First-principles data

* Ca3Mg2In [P-3m1]: r²SCAN ΔEf -0.27 eV atom⁻¹